Simulation summary

- PdCs2I2Br4 (I4/mmm, no. 139), (101)-oriented surface, Cs-terminated, with 2 Br beneath, from the bulk band edges: r²SCAN+rVV10 electron affinity 4.60 eV